formula	space group	system	functional	result	experiment
Ag2PdI6	P-31m	-	r²SCAN+rVV10	mass per unit volume 5.90 g/cc; ΔE vs. competing phases 35 meV per atom; cohesive energy per atom 2.35 eV atom⁻¹	-
sodium yttrium tetrafluoride	I4₁/amd	-	DFT (r2SCAN)	mass per unit volume 3.99 g/cc; ΔE vs. competing phases 18 meV per atom; cohesive energy per atom 5.44 eV atom⁻¹	NaYF4 (β, fluorite structure, Fm-3m): density = 3.87 g/cm³ (298 K)
vanadium(II) oxide	Cmcm	-	r²SCAN+U+rVV10	mass per unit volume 5.61 g/cc	VO (Fm-3m): density = 5.758 g/cm³
Eu₂HBr₄	R3̄m	-	DFT (r2SCAN)	mass per unit volume 5.17 g/cc; ΔE vs. competing phases 29 meV per atom; cohesive energy per atom 3.68 eV atom⁻¹	-
Os₆GaB₃	P6̄m2	no spin	DFT (r2SCAN)	mass per unit volume 17.43 g/cc; cohesive energy per atom 7.14 eV atom⁻¹; DOS at the Fermi level 0.30 per eV per atom	-
Li₃CoS₄	P4̄3m	-	r²SCAN+rVV10	mass per unit volume 1.72 g/cc; ΔE vs. competing phases 332 meV per atom; cohesive energy per atom 3.48 eV atom⁻¹	-
LaAgAu	Imm2	-	DFT (r2SCAN)	mass per unit volume 10.15 g/cc; ΔE vs. competing phases 18 meV per atom; cohesive energy per atom 4.03 eV atom⁻¹; DOS at the Fermi level 0.75 per eV per atom	-
Ti₆CoGa₂	P6̄2m	-	DFT-PBE	mass per unit volume 5.59 g/cc; ΔE vs. competing phases -1 meV per atom; cohesive energy per atom 5.03 eV atom⁻¹; DOS at the Fermi level 1.42 per eV per atom	-
B2H5Cl	P21/m	-	r²SCAN+D4	mass per unit volume 1.11 g/cc	-
Ba2Co3O8	P-1	-	r²SCAN+U	mass per unit volume 5.36 g/cc; ΔE vs. competing phases 123 meV per atom	-
TbMnCrO₆	Cmcm	-	r²SCAN+U	mass per unit volume 5.97 g/cc; ΔE vs. competing phases 159 meV per atom	-
LuHfNbO₆	C2/c	-	DFT-PBE	mass per unit volume 7.99 g/cc; ΔE vs. competing phases 104 meV per atom; cohesive energy per atom 7.16 eV atom⁻¹	-